Calculated properties

clean AlN(11-20) surface, reaction CBr4(g) → CBr3* + Br* (dissociative adsorption; CBr3 goes to the N atom and Br to the Al atom) at two bonded surface atoms (bare Al and bare N), calculated in a cell of 1.07 square nanometers by HSE06-D3(BJ)//r²SCAN+rVV10 (remark: not checked against measurements) → initial-state adsorption energy ΔE_ads (negative if energetically favourable) -1.24 eV, energy change on forming the product from the separated reactants -3.77 eV
β-Si3N4(0001) surface with 6.0 NH2/nm² and 6.0 NH/nm², reaction N-SiMe(NMe2)2* + NH3 → N-SiMe(NH2)(NMe2)* + HNMe2 (co-reactant's ligand exchange; following N-H* + SiMe(NMe2)3 → N-SiMe(NMe2)2* + HNMe2; the grafted Si is bonded to one NH of the surface), calculated in a cell of 1.50 square nanometers by HSE06-D3(BJ)//r²SCAN+rVV10 with a CCSD(T) cluster correction (remark: not checked against measurements) → initial-state adsorption energy ΔE_ads (negative if energetically favourable) -0.39 eV, E_rxn (non-interacting reactants to non-interacting products) 0.03 eV, reaction energy ΔEr before product desorption, referenced to the separated reactants -0.32 eV, desorption energy of the gas-phase product 0.35 eV
wurtzite ZnO(0001) with a bridging hydroxyl coverage of 5.6 OH/nm², reaction O-SnMe(NMe2)2* + H2O → O-SnMe(NMe2)(OH)* + HNMe2 (co-reactant's ligand exchange; following O-H* + SnMe(NMe2)3 → O-SnMe(NMe2)2* + HNMe2; the grafted Sn is bonded to one O and one OH of the surface), cell cross-section 1.08 nm² parallel to the surface by HSE06-D3(BJ)//r²SCAN+rVV10 (remark: not checked against measurements; the polar slab has an unscreened field; the reference surface relaxed to a lower form; the surface rearranged as it relaxed) → binding energy before reaction (negative if bound) -1.28 eV, reaction energy with both reactants and products at infinite separation -0.70 eV, energy of the adsorbed products relative to the separated reactants, before desorption -1.22 eV, desorption energy of the gaseous product 0.52 eV
fluorinated In2O3(111) surface of the bixbyite phase at a F coverage of 3.4 nm⁻², ligand transfer F* + Al(C2H5)3 → C2H5* + AlF(C2H5)2, which hands C2H5 to a top In atom (originally bonded to 3 O and 3 F), simulation cell with a 1.78 nm² cross-section parallel to the surface by HSE06-D3(BJ)//r²SCAN+rVV10 (remark: not checked against measurements; the reagent may bind far more strongly at the surface's O) → initial-state adsorption energy E_ads (negative values indicate binding) -2.00 eV
low-cristobalite SiO2(101) with 4.9 single silanol groups per square nanometre, reaction O-WCl4* + NH3 → O-WCl3(NH2)* + HCl (co-reactant's ligand exchange; following O-H* + WCl5 → O-WCl4* + HCl; the grafted W is bonded to one O and one OH of the surface), cell cross-section 1.63 nm² parallel to the surface by rev-vdW-DF2//r²SCAN+rVV10 (remark: not checked against measurements) → binding energy before reaction (negative if bound) -1.58 eV, reaction energy with both reactants and products at infinite separation 0.13 eV, best-site reaction energy including product desorption, from separated reactants to separated products (best of the sites found) 0.04 eV, energy of the adsorbed products relative to the separated reactants, before desorption -0.35 eV, desorption energy of the gaseous product 0.48 eV
(111)-oriented germanium in which every top surface atom carries one H atom, etch step (*Ge)3Ge(OH) + H2O(g) → (*Ge)2Ge(OH)2 + *GeH (H2O breaking the Ge-Ge back bond), computational cell spanning 1.25 nm² in the surface plane by rev-vdW-DF2//r²SCAN+rVV10 (remark: not checked against measurements) → binding energy of the reactant to the surface (negative if bound) -0.38 eV, energy of reaction (infinitely separated reactants to product) 0.68 eV
bare β-Ga2O3(010), etch step CHF3(g) → CF2 (near the surface, with no covalent bond to it) + F (on 2 Ga) + H (on 1 O) (CHF3 breaking its C-F bond), 1.37 nm² cell by RPBE//r²SCAN+rVV10 (remark: not checked against measurements; the surface is metastable, as it has a lower form) → binding energy of the reactant to the surface (negative if bound) 0.00 eV, energy of reaction (infinitely separated reactants to product) 0.46 eV
otherwise clean GaN(10-10), reaction NH3(g) + CH3* → NH2* + CH4(g) (exchange with a surface group; the molecule's H atom bonds to the surface group's C atom, and the rest of the molecule stays on the surface) at a surface In atom next to N, a neighbouring N bears H, 1.32 nm² cell by rev-vdW-DF2//r²SCAN+rVV10 (remark: not checked against measurements) → binding energy before reaction (negative if bound) -1.47 eV, reaction energy with both reactants and products at infinite separation -0.67 eV, energy of the adsorbed products relative to the separated reactants, before desorption -0.86 eV, desorption energy of the gaseous product 0.20 eV
clean InP(110) surface, reaction CBr4(g) → CBr3* + Br* (dissociative adsorption; CBr3 goes to the P atom and Br to the In atom) at two top atoms that face each other across a trough (bare In and bare P), cell cross-section 1.47 nm² parallel to the surface by rev-vdW-DF2//r²SCAN+rVV10 (remark: not checked against measurements) → binding energy before reaction (negative if bound) -0.66 eV, E_rxn at the most stable site found (product vs. separated reactants) -1.85 eV
bare SrO-terminated tetragonal SrTiO3(001), etch step CH2F2(g) → CH2F (on 1 O and 1 Sr) + F (on 2 Sr), with the surface's Ti-O and Sr-O parted (CH2F2 breaking its C-F bond), simulation cell with a 1.21 nm² cross-section parallel to the surface by RPBE//r²SCAN+rVV10 (remark: not checked against measurements) → initial-state adsorption energy E_ads (negative values indicate binding) -0.08 eV, product energy with respect to the separated reactants -2.06 eV
clean InN(0001)-2×2 with In adatoms, reaction GeH4(g) → GeH3* + H* (dissociative adsorption; GeH3 goes to the In rest atom and H to the In adatom) at an adatom and the nearest rest atom (bare In and bare In), 1.30 nm² cell by RPBE//r²SCAN+rVV10 (remark: not checked against measurements; its electronic state is in doubt; the path was followed in a higher electronic state; the surface has already gained unpaired spins) → binding energy before reaction (negative if bound) 0.09 eV
otherwise clean (110)-oriented GaSb surface, reaction AsH3(g) + CH3* → AsH2* + CH4(g) (exchange with a surface group; the molecule's H atom bonds to the surface group's C atom, and the rest of the molecule stays on the surface) at a surface Ga atom, neighbouring Sb atom carrying H, lateral cell area 1.58 nm² by rev-vdW-DF2//r²SCAN+rVV10 (remark: not checked against measurements) → binding energy before reaction (negative if bound) -0.51 eV, reaction energy with both reactants and products at infinite separation -0.93 eV, energy of the adsorbed products relative to the separated reactants, before desorption -1.10 eV, desorption energy of the gaseous product 0.17 eV
hydroxylated α-Al2O3(0001), with 5.1 terminal OH and 5.1 bridging OH per nm², reaction O-H* + SiH2Cl2 → O-SiH2Cl* + HCl (first ligand exchange), 1.37 nm² cell by RPBE//r²SCAN+rVV10 (remark: not checked against measurements) → initial-state adsorption energy ΔE_ads (negative if energetically favourable) 0.63 eV, E_rxn (non-interacting reactants to non-interacting products) -0.07 eV, reaction energy ΔEr before product desorption, referenced to the separated reactants 0.49 eV, desorption energy of the gas-phase product -0.56 eV
InAs(001)-β2(2×4), clean, reaction Si2H6(g) → SiH3* + SiH3* (dissociative adsorption; SiH3 goes to the In atom and SiH3 to the As atom) at a threefold atom at the trench's edge and the dimer atom that it bears (bare In and bare As), cell cross-section 2.96 nm² parallel to the surface by RPBE//r²SCAN+rVV10 (remark: not checked against measurements) → binding energy before reaction (negative if bound) 0.33 eV, E_rxn at the most stable site found (product vs. separated reactants) -0.22 eV
five-coordinate site of ScF3(100), ligand transfer F* + AlCl2(CH3) → Cl* + AlFCl(CH3), which hands Cl to a top Sc atom (originally bonded to 5 F), simulation cell with a 1.62 nm² cross-section parallel to the surface by HSE06-D3(BJ)//r²SCAN+rVV10 (remark: not checked against measurements) → initial-state adsorption energy E_ads (negative values indicate binding) -2.83 eV, energy of the separated products relative to the separated reactants -0.12 eV
InF3(01-12) surface, ligand transfer F* + Si(CH3)3(NMe2) → NMe2* + SiF(CH3)3, which hands NMe2 to a top In atom (originally bonded to 6 F), simulation cell with a 1.17 nm² cross-section parallel to the surface by HSE06-D3(BJ)//r²SCAN+rVV10 (remark: not checked against measurements) → initial-state adsorption energy E_ads (negative values indicate binding) -0.97 eV, energy of the separated products relative to the separated reactants -0.81 eV, ΔE from separated reactants to adsorbed products, prior to desorption -0.72 eV
Si(110), with one F on each top Si atom, etch step Cl2(g) → Cl (on a further Si and its neighbour Si) + Cl (on the site's own Si), with the surface's Si-Si parted (the first reaction of Cl2 near the Si-Si chain bond of (*Si)(*SiF)2SiF), 1.25 nm² cell by r²SCAN+rVV10 (remark: not checked against measurements) → binding energy of the reactant to the surface (negative if bound) -0.28 eV, energy of reaction (infinitely separated reactants to product) -1.18 eV
clean bixbyite-type Y2O3(111), etch step CH2F2(g) → CH2F (on 1 O and 1 Y) + F (on 3 Y) (CH2F2 breaking its C-F bond), computational cell spanning 1.94 nm² in the surface plane by rev-vdW-DF2//r²SCAN+rVV10 (remark: not checked against measurements) → binding energy of the reactant to the surface (negative if bound) -0.76 eV, energy of reaction (infinitely separated reactants to product) -3.14 eV
hydroxylated rutile SnO2(110) at terminal and bridging OH coverages of 4.7 and 4.7 per nm², reaction O-H* + Sn(OMe)4 → O-Sn(OMe)3* + MeOH (first ligand exchange), cell cross-section 1.29 nm² parallel to the surface by r²SCAN+rVV10 (remark: not checked against measurements; other bonds change too; sensitive to the slab's thickness) → binding energy before reaction (negative if bound) -1.99 eV, reaction energy with both reactants and products at infinite separation -0.79 eV, energy of the adsorbed products relative to the separated reactants, before desorption -1.52 eV, desorption energy of the gaseous product 0.74 eV
otherwise bare GaN(10-10) surface under −1.5% biaxial strain, reaction NH3(g) + CH3* → NH2* + CH4(g) (exchange with a surface group; the molecule's H atom bonds to the surface group's C atom, and the rest of the molecule stays on the surface) at a surface Ga atom, neighbouring N atom carrying H, lateral cell area 1.28 nm² by r²SCAN+rVV10 (remark: not checked against measurements) → binding energy before reaction (negative if bound) -1.73 eV, reaction energy with both reactants and products at infinite separation -0.47 eV, energy of the adsorbed products relative to the separated reactants, before desorption -0.78 eV, desorption energy of the gaseous product 0.30 eV
GaF3(01-12) with a single extra GaF3 formula unit, ligand transfer F* + Si(CH3)4 → CH3* + SiF(CH3)3, which hands CH3 to the added Ga atom (originally bonded to 6 F), simulation cell with a 2.01 nm² cross-section parallel to the surface by HSE06-D3(BJ)//r²SCAN+rVV10 (remark: not checked against measurements) → initial-state adsorption energy E_ads (negative values indicate binding) -0.94 eV, ΔEr between separated reactants and separated products, surface in its lowest-lying structure found -1.16 eV
otherwise H-covered cubic SiC(001)-2×1 (3C polytype), reaction Si2H6(g) → SiH3* + SiH3* (dissociative adsorption) at the two atoms of one dimer (bare Si and bare Si), cell cross-section 1.52 nm² parallel to the surface by HSE06-D3(BJ)//r²SCAN+rVV10 (remark: not checked against measurements) → binding energy before reaction (negative if bound) -0.89 eV, E_rxn (product vs. separated reactants) -3.45 eV